{"compound": "amorphous 2:1:2 indium-gallium-zinc oxide", "system": "O atom (bonded to 2 In and 1 Ga; 2.74 Å from the defect) at an O vacancy holding two H (charge 0; as two H on metals; the missing O was bonded to 3 In and 1 Zn; nearest metals In at 2.0 Å, Zn at 2.1 Å, In at 2.2 Å, In at 2.3 Å and Zn at 3.6 Å)", "method": "r²SCAN", "remark": "such values missed their lab check; a learned potential made the glass", "oxygen-17 quadrupolar coupling C_Q [MHz]": 3.43, "quadrupolar asymmetry parameter ηQ": 0.66}
{"compound": "amorphous gallium-zinc oxide (5:1 Ga:Zn)", "system": "O atom (bonded to 3 Ga at 1.83 to 1.95 Å), no defects, quench #6", "method": "LAK on r2SCAN geometries", "remark": "such values missed their lab check; a learned potential made the glass", "oxygen-17 quadrupolar coupling C_Q [MHz]": 4.97}
{"compound": "amorphous gallium-zinc oxide (1:1 Ga:Zn)", "system": "O atom (bonded to 2 Ga and 1 Zn; 2.90 Å from the defect) at interstitial H (charge -1; as H on metal; nearest metals Zn at 1.6 Å, Zn at 1.8 Å, Ga at 2.8 Å, Zn at 2.9 Å and Zn at 2.9 Å)", "method": "LAK on r2SCAN geometries", "remark": "such values missed their lab check; a learned potential made the glass; usually not the lowest form at this charge", "oxygen-17 quadrupolar coupling C_Q [MHz]": 4.35}
{"compound": "amorphous In-Ga oxide (In:Ga = 1:2)", "system": "O atom (neighbours Ga at 2.02 Å (which has 5 O), Ga at 2.04 Å (5 O), In at 2.17 Å (5 O), In at 2.24 Å (5 O); 2.66 Å from the defect) at an O vacancy holding one H (charge -1; as H on metal; the missing O was bonded to 3 In and 1 Ga; nearest metals Ga at 1.8 Å, In at 2.2 Å, In at 2.4 Å, In at 2.7 Å and Ga at 2.8 Å)", "method": "r²SCAN", "remark": "such values missed their lab check; a learned potential made the glass; metals trap two of the electrons, and in HSE06 such forms are almost never as stable as charge +1; includes a lasting rearrangement of the glass", "oxygen-17 quadrupolar coupling C_Q [MHz]": -1.94, "quadrupolar asymmetry parameter ηQ": 0.79}
{"compound": "amorphous In-Ga oxide (In:Ga = 1:5)", "system": "O atom (bonded to 3 Ga; 3.23 Å from the defect) at an O vacancy (charge +2; the missing O was bonded to 1 In and 2 Ga; nearest metals Ga at 1.9 Å, In at 2.2 Å, Ga at 2.3 Å, Ga at 3.2 Å and Ga at 3.3 Å)", "method": "r²SCAN", "remark": "such values missed their lab check; a learned potential made the glass", "oxygen-17 quadrupolar coupling C_Q [MHz]": 4.58, "quadrupolar asymmetry parameter ηQ": 0.59}
{"compound": "amorphous 2:3:1 indium-gallium-zinc oxide", "system": "O atom (bonded to 1 In, 1 Ga and 1 Zn; 3.11 Å from the defect) at an O vacancy holding one H (charge +1; as H on metal; the missing O was bonded to 2 In, 1 Ga and 1 Zn; nearest metals Ga at 2.1 Å, In at 2.2 Å, Zn at 2.3 Å, In at 2.9 Å and Ga at 3.5 Å)", "method": "HSE06 on r2SCAN geometries", "remark": "such values missed their lab check; a learned potential made the glass", "oxygen-17 quadrupolar coupling C_Q [MHz]": 4.88}
{"compound": "amorphous 1:4:1 indium-gallium-zinc oxide", "system": "O atom (neighbours Ga at 1.94 Å (which has 5 O), In at 2.13 Å (5 O), Ga at 2.15 Å (5 O), In at 2.18 Å (6 O); 2.41 Å from the defect) at an O vacancy holding one H (charge +1; as H on metal; the missing O was bonded to 1 In, 2 Ga and 1 Zn; nearest metals Ga at 1.8 Å, Zn at 2.1 Å, Ga at 2.3 Å, In at 2.4 Å and Ga at 3.5 Å)", "method": "LAK on r2SCAN geometries", "remark": "such values missed their lab check; a learned potential made the glass", "oxygen-17 quadrupolar coupling C_Q [MHz]": -2.40, "quadrupolar asymmetry parameter ηQ": 0.62}
{"compound": "amorphous In2O3", "system": "O atom (bonded to 3 In; 3.46 Å from the defect) at two interstitial H from a split H2 (charge 0; as one H on metal and a hydroxyl; the metals nearest to either H are In at 1.7 Å, In at 2.7 Å, In at 2.8 Å, In at 2.9 Å and In at 3.2 Å)", "method": "r²SCAN", "remark": "such values missed their lab check; a learned potential made the glass; includes a lasting rearrangement of the glass", "oxygen-17 quadrupolar coupling C_Q [MHz]": 6.37, "quadrupolar asymmetry parameter ηQ": 0.36}